First-principles data

[rev-vdW-DF2] ZnGeO2 (P4mm), P = 1 GPa (remark: doubtful): directionally averaged hole effective mass (harmonic mean) = 0.869 m₀